Formula, Space group, System, Functional, Remark, Result, experiment
tetragonal WAlO4, "I4_1/a, #88", -, DFT (r2SCAN), -, density of states within about 0.4 eV of the Fermi level 0.450 states/eV per atom, -
rhombohedral Sb2Se2Te, "R3m, #160", -, DD-RSH-CAM, -, calculated widest gap near the Fermi level 0.604 eV; calculated gap between filled and empty levels 0.604 eV, -
In5PAs2Sb2, Imm2, "Al substituting for In (next to 2 P and 2 Sb), 20% Al", hybrid DFT (HSE06), -, calculated widest gap near the Fermi level 0.636 eV; calculated gap between filled and empty levels 0.636 eV, -
VCr, -, "(010)-oriented film, ~10 Å thick ({110} of the parent cubic lattice)", vdW-DF3-opt2, -, calculated band gap 0.00 eV, -
tetragonal Ba2Pt3PdZn4, "P-4m2, #115", "neutral Zn vacancy (site 1 of 3), 30 atoms/cell", rMS-RPBEl, -, density of states within about 0.4 eV of the Fermi level 0.297 states/eV per atom, -
trigonal Nb4MoCN4, "P3m1, #156", "neutral Nb vacancy (site 1 of 4), 40 atoms/cell", DFT (r2SCAN), -, density of states within about 0.4 eV of the Fermi level 0.176 states/eV per atom, -
InGa5Al2As8, R3m, "neutral F interstitial, 48-atom cell", r2SCAN+D3(BJ)-ATM, -, calculated widest gap near the Fermi level 0.732 eV; calculated gap between filled and empty levels 0.000 eV, -
tetragonal Zr3Se2, "I4/mmm, #139", "C-for-Se substitution, with 3.85% carbon", DFT (PBEsol), -, density of states within about 0.4 eV of the Fermi level 0.616 states/eV per atom, -
alpha-WO3, "P4/ncc, #130", -, AK13, -, calculated widest gap near the Fermi level 1.647 eV; calculated gap between filled and empty levels 1.647 eV, WO3 (P21/c): band gap = 2.6 eV (bulk)
cubic CaSiO3 perovskite, "Pm-3m, #221", "Pd-for-Ca substitution, with 12.5% palladium", PBE0-1/3, "doubtful: the cells may differ in a second way, such as a distortion that only some of them made, so their differences needn't come from the stated change", calculated widest gap near the Fermi level 3.898 eV; calculated gap between filled and empty levels 3.216 eV, -
trigonal UV2O6, "P-31m, #162", "Ga-for-vanadium substitution, 1/6 substitution", LDA+U, doubtful, density of states within about 0.4 eV of the Fermi level 0.441 states/eV per atom; spin polarisation near the Fermi level 85.55 %, -
rhombohedral ZrTi6Ge4, "R-3m, #166", "(0001) surface plane, film thickness 21.1 Å", DFT (r2SCAN), -, work function 4.66 eV, -
tetragonal Nb4CrN5, "I4/m, #87", -, SevenNet-l3i5 (machine-learned potential), -, formation energy -0.77 eV per atom, -
Mg4PdZn2, -, "(0001) film, about 7 Å thick (on the ordered crystal's own axes), with In for the outermost Mg", BEEF-vdW, doubtful, density of states within about 0.2 eV of the Fermi level 0.405 states/eV per atom, -
Ti4C2O, C2/m, -, optB88-vdW, doubtful: it includes the strain energy of another functional's geometry, formation energy -1.46 eV per atom, -
tetragonal Co2Cu2Al, "I4/mmm, #139", -, DFT (LDA), -, formation energy -0.10 eV per atom, -
tetragonal Sc5RhAu4, "P4/mmm, #123", "(110) surface plane, film thickness 7.0 Å", DFT (LDA), doubtful: it includes the strain energy of another functional's geometry, surface energy 1.56 J/m², -
rhombohedral Ta4Ti3C7, "R3m, #160", "Hf-for-Ti substitution (site 2 of 3), with 11.1% hafnium", SG4, -, density of states within about 0.4 eV of the Fermi level 0.286 states/eV per atom, -
monoclinic Co3PdNi6, "P2_1/m, #11", "Ag-for-Pd substitution, 1/4 substitution", DFT (r2SCAN), -, substitution energy 0.78 eV, -
CdZn3Se3Te, R3m, "neutral Zn-on-Te antisite, 32-atom cell", DFT (r2SCAN), -, net spin moment of the cell 2 μB; largest spin moment on one atom 0.236 μB, -
NaSr2LaS4, P2/m, "neutral S vacancy (next to 2 La, 1 Na and 3 Sr), 32-atom cell", DFT (r2SCAN), -, calculated widest gap near the Fermi level 1.901 eV; calculated gap between filled and empty levels 0.000 eV, -
rhombohedral NaLi2MoO3F3, "R3, #146", -, DFT (LDA), -, bulk modulus 65 GPa, -
hexagonal Ta4SnC2As, "P-6m2, #187", -, DFT (PBEsol), without LO-TO splitting, highest zone-center phonon frequency 663 cm⁻¹, -
MgHgI2, -, "(11-20) film, about 8 Å thick (on the ordered crystal's own axes), with Br for the outermost I", DFT (LDA), -, ionization potential 5.30 eV, -